DFT results

| Crystal | System | Theory | Remark | ⁶⁹Ga isotropic HFC constant [MHz] | ⁶⁹Ga hyperfine tensor eigenvalue closest to zero [MHz] | Principal value of A(⁶⁹Ga) with the second-largest magnitude [MHz] | Largest-magnitude principal value of the ⁶⁹Ga hyperfine tensor [MHz] |
|---|---|---|---|---|---|---|---|
| amorphous Ga-Zn oxide (Ga:Zn = 5:1) | Ga atom (neighbours O at 1.88, 1.89, 1.89 and 1.89 Å; nearest metal Ga at 2.99 Å; 1.97 Å from the defect) at an O vacancy (charge +1; the missing O was bonded to 3 Ga; nearest metals Ga at 1.8 Å, Ga at 2.0 Å, Ga at 2.3 Å, Ga at 3.2 Å and Ga at 3.7 Å) | r2SCAN | not checked against measurements; a learned potential made the glass; this method's Ga and In couplings were 30 to 70% too small in two measured radicals; the isotropic part lacks core polarization; this form is never the stable one in HSE06 | 266 | 254 | 255 | 290 |